First-principles data

BeZnSeTe in P3m1, -1.5% biaxial strain in the (0001) plane
functional: DFT-PBEsol
unit cell dimension a: 3.906 Å
unit-cell edge length c: 6.571 Å
mass density: 5.373 g cm⁻³
nearest-neighbor distance averaged over all atoms: 2.319 Å
shortest Be–neighbor distance in the first coordination shell: 2.220 Å
largest Be–ligand distance in the first coordination shell: 2.411 Å

In₂AlN₃ in P-3m1, trigonal, uniaxially strained by +2.4% along [0001]
functional: DFT-PBEsol
unit cell dimension a: 3.134 Å
unit-cell edge length c: 7.986 Å
mass density: 7.299 g cm⁻³
nearest-neighbor distance averaged over all atoms: 2.211 Å
shortest N–neighbor distance in the first coordination shell: 2.128 Å
largest N–ligand distance in the first coordination shell: 2.327 Å

bcc K
functional: DFT-PBEsol
unit cell dimension a: 5.217 Å
mass density: 0.914 g cm⁻³
nearest-neighbor distance averaged over all atoms: 4.518 Å
shortest interatomic distance involving K: 4.518 Å
expt.: a = 5.33 Å (bcc, 300 K), density 0.86 g/cm³ (bcc)

zinc-blende CdS
functional: DFT-PBEsol
unit cell dimension a: 5.833 Å
mass density: 4.836 g cm⁻³
nearest-neighbor distance averaged over all atoms: 2.526 Å
shortest S–neighbor distance in the first coordination shell: 2.526 Å
largest S–ligand distance in the first coordination shell: 2.526 Å
expt.: a = 5.82 Å (cubic, X-ray diffraction), density 4.82 g/cm³ (cubic)

zinc-blende GaAs in F-43m
functional: DFT-PBEsol
unit cell dimension a: 5.661 Å
mass density: 5.297 g cm⁻³
nearest-neighbor distance averaged over all atoms: 2.451 Å
expt.: a = 5.654 Å (zincblende), density 5.318 g/cm³ (298 K)

NaCl-type LaTe
functional: DFT-PBEsol
unit cell dimension a: 6.391 Å
mass density: 6.782 g cm⁻³
nearest-neighbor distance averaged over all atoms: 3.195 Å
shortest Te–neighbor distance in the first coordination shell: 3.195 Å
largest Te–ligand distance in the first coordination shell: 3.195 Å
expt.: a = 6.42 Å (NaCl structure, X-ray powder diffraction), density 6.68 g/cm³ (cubic, theoretical density)

fcc Al, at 3 GPa
functional: DFT-PBEsol
unit cell dimension a: 3.970 Å
mass density: 2.864 g cm⁻³
nearest-neighbor distance averaged over all atoms: 2.807 Å
shortest Al–neighbor distance in the first coordination shell: 2.807 Å
largest Al–ligand distance in the first coordination shell: 2.807 Å
ΔV/V_0: -3.302 %
expt.: Al (Fm-3m) at ambient pressure: a = 4.049 Å (298 K), density 2.7 g/cm³ (cast)

L12 LaPd3 in Pm-3m
functional: DFT-PBEsol
unit cell dimension a: 4.151 Å
mass density: 10.64 g cm⁻³
nearest-neighbor distance averaged over all atoms: 2.935 Å
expt.: a = 4.233 Å (ordered Cu3Au type)

δ-Al3Ni2 in P-3m1, at 2 GPa
functional: DFT-PBEsol
unit cell dimension a: 3.979 Å
unit-cell edge length c: 4.851 Å
mass density: 4.951 g cm⁻³
nearest-neighbor distance averaged over all atoms: 2.409 Å
shortest Ni–neighbor distance in the first coordination shell: 2.404 Å
largest Ni–ligand distance in the first coordination shell: 2.698 Å
expt.: Al3Ni2 (P-3m1) at ambient pressure: density 4.9 g/cm³; Al3Ni2 (Al3Ni2 type, P-3m1) at ambient pressure: a = 4.036, c = 4.9 Å

ordered Sc₀.₅In₀.₅N in R3m, rhombohedral, (0001) in-plane biaxial strain of +1.6%
functional: DFT-PBEsol
unit cell dimension a: 3.543 Å
unit-cell edge length c: 16.66 Å
mass density: 5.165 g cm⁻³
nearest-neighbor distance averaged over all atoms: 2.111 Å
shortest N–neighbor distance in the first coordination shell: 2.073 Å
largest N–ligand distance in the first coordination shell: 2.174 Å

rock-salt BaS in Fm-3m, at 4 GPa
functional: DFT-PBEsol
unit cell dimension a: 6.189 Å
mass density: 4.747 g cm⁻³
nearest-neighbor distance averaged over all atoms: 3.094 Å
shortest S–neighbor distance in the first coordination shell: 3.094 Å
largest S–ligand distance in the first coordination shell: 3.094 Å
ΔV/V_0: -7.039 %
expt.: BaS (Fm-3m) at ambient pressure: a = 6.384 Å, density 4.25 g/cm³

wurtzite SiC, uniaxially strained by -1.2% along [0001]
functional: DFT-PBEsol
unit cell dimension a: 3.081 Å
unit-cell edge length c: 4.990 Å
mass density: 3.246 g cm⁻³
nearest-neighbor distance averaged over all atoms: 1.881 Å
shortest C–neighbor distance in the first coordination shell: 1.881 Å
largest C–ligand distance in the first coordination shell: 1.883 Å
expt.: unstrained SiC (α (2H), P63mc): density 3.18 g/cm³ (single crystal, whiskers); unstrained SiC (α, wurtzite, P63mc): a = 3.081, c = 5.039 Å

galena (PbS) in Fm-3m
functional: DFT (r2SCAN)
unit cell dimension a: 5.975 Å
mass density: 7.451 g cm⁻³
nearest-neighbor distance averaged over all atoms: 2.987 Å
shortest S–neighbor distance in the first coordination shell: 2.987 Å
largest S–ligand distance in the first coordination shell: 2.987 Å
expt.: a = 5.936 Å (galena), density 7.6 g/cm³ (rock salt, 300 K)

purple plague (AuAl₂) in Fm-3m, cubic, at 2.5 GPa
functional: DFT-PBEsol
unit cell dimension a: 5.962 Å
mass density: 7.866 g cm⁻³
nearest-neighbor distance averaged over all atoms: 2.581 Å
shortest Au–neighbor distance in the first coordination shell: 2.581 Å
largest Au–ligand distance in the first coordination shell: 2.581 Å
ΔV/V_0: -2.059 %
expt.: AuAl2 (face-centred cubic, Fm-3m) at ambient pressure: a = 6 Å; AuAl2 (fcc, Fm-3m) at ambient pressure: density 7.71 g/cm³ (X-ray density from lattice constant)

NaCl-type LiBr
functional: DFT-PBEsol
unit cell dimension a: 5.410 Å
mass density: 3.643 g cm⁻³
nearest-neighbor distance averaged over all atoms: 2.705 Å
shortest Li–neighbor distance in the first coordination shell: 2.705 Å
largest Li–ligand distance in the first coordination shell: 2.705 Å
expt.: a = 5.501 Å (NaCl structure, 299 K), density 3.464 g/cm³ (298 K, given as specific gravity)

2H-CuInO₂, at 8 GPa
functional: DFT-PBEsol
unit cell dimension a: 3.224 Å
unit-cell edge length c: 11.50 Å
mass density: 6.752 g cm⁻³
nearest-neighbor distance averaged over all atoms: 1.889 Å
shortest Cu–neighbor distance in the first coordination shell: 1.803 Å
largest Cu–ligand distance in the first coordination shell: 1.803 Å